Task: estimate the r2SCAN+rVV10 result for CaAgSb2 in P4/nmm.
Answer: Fermi-level density of states 0.51 per eV per atom

Q: What does r²SCAN give for Ti4Sb in Imma?
A: The Fermi-level density of states is 0.75 per eV per atom.